Simulation summary

Crystal  Space group  System  Functional  Work function [eV]  measured
(2 0 -5) Ca<sub>3</sub>La<sub>8</sub>N<sub>9</sub>H<sub>2</sub> surface  C2/m  -  r2SCAN+rVV10  2.23  -
(1 1 0) intermetallic ThTl<sub>3</sub> surface  Pm-3m  -  DFT (r2SCAN)  3.75  -
K2Yb5Si12  P-4m2  (001) surface  r2SCAN+rVV10  1.88  -
lithium palladium hydride Li<sub>2</sub>PdH<sub>2</sub>  I4/mmm  (0 0 1) face  DFT (r2SCAN)  2.02  -
(1 1 2) intermetallic Ba<sub>2</sub>Pd<sub>2</sub>In surface  Immm  -  DFT (r2SCAN)  2.62  -
hcp Re  P63/mmc  (10-10) surface  DFT-PBE  4.68  work function 5.1 eV ((10-10) face, textured ribbon)
(0 1 1) intermetallic CaAu<sub>2</sub> surface  Imma  -  r2SCAN+rVV10  3.82  -
(0001) intermetallic NbNi<sub>2</sub>Pt<sub>6</sub> surface  P-31m  spin-unpolarized  DFT-PBE  5.15  -
(1 1 0) intermetallic MoNi<sub>4</sub> surface  I4/m  spin-unpolarized  DFT (r2SCAN)  4.54  -
nickel germanide Ni<sub>2</sub>Ge  Pnma  (1 0 0) face, spin-unpolarized  DFT (r2SCAN)  4.80  -
YAgSn2  P4/mmm  (110) surface  DFT (r2SCAN)  3.97  -
(1 1 1) fluorite-type ScH<sub>2</sub> surface  -  -  r2SCAN+rVV10  3.41  -
(0 1 1) intermetallic La<sub>3</sub>Mg<sub>3</sub>Ni<sub>2</sub>Au surface  Pnma  spin-unpolarized  DFT (r2SCAN)  3.32  -
barium palladium phosphide BaPdP  P2<sub>1</sub>3  (1 0 0) face  DFT (r2SCAN)  3.13  -
(1 0 0) intermetallic LuRhBi surface  F-43m  -  r2SCAN+rVV10  4.09  -
potassium zirconium selenide KZr<sub>2</sub>Se<sub>4</sub>  P2/m  (0 0 1) face  DFT-PBE  1.35  -
LaCoSn2  Cmcm  (010) surface, no spin  r2SCAN+rVV10  4.53  -
(0001) intermetallic CsPd<sub>2</sub>Pb<sub>3</sub> surface  P-6m2  -  r2SCAN+rVV10  1.71  -
terbium nickel silicide TbNiSi<sub>2</sub>  Cmcm  (1 0 0) face, spin-unpolarized  DFT (r2SCAN)  4.17  -
(0001) intermetallic BaCaCu<sub>3</sub> surface  R-3m  -  DFT (r2SCAN)  2.78  -
barium magnesium germanide BaMg<sub>2</sub>Ge<sub>2</sub>  I4/mmm  (1 0 3) face  DFT (r2SCAN)  3.32  -
(2 1 0) CsCl-type TiBe surface  -  -  DFT (r2SCAN)  3.92  -
platinum phosphide Pt<sub>3</sub>P<sub>2</sub>  Pccn  (1 2 1) face  DFT (r2SCAN)  5.11  -
(0001) Nb<sub>3</sub>Se<sub>2</sub>S<sub>4</sub> surface  P-6m2  -  DFT-PBE  6.10  -
(1 0 0) intermetallic Cs<sub>2</sub>Li<sub>5</sub>Pt<sub>10</sub> surface  Amm2  -  DFT-PBE  1.35  -
La2ThN3  P-3m1  (01-12) surface  DFT-PBE  1.60  -
hafnium copper antimonide Hf<sub>2</sub>CuSb<sub>3</sub>  P-4m2  (1 1 0) face  DFT-PBE  4.42  -
LaPd  Fm-3m  (100) surface  DFT-PBE  3.18  -
BaSi2  Cmmm  (021) surface  DFT-PBE  3.09  -
strontium rhodium phosphide SrRh<sub>2</sub>P<sub>2</sub>  I4/mmm  (0 0 1) face  DFT (r2SCAN)  1.64  -
(0 1 0) intermetallic ThAu surface  Cmcm  -  DFT (r2SCAN)  2.81  -
lanthanum ruthenium germanide La<sub>2</sub>Ru<sub>2</sub>Ge  Immm  (1 1 2) face  DFT (r2SCAN)  3.16  -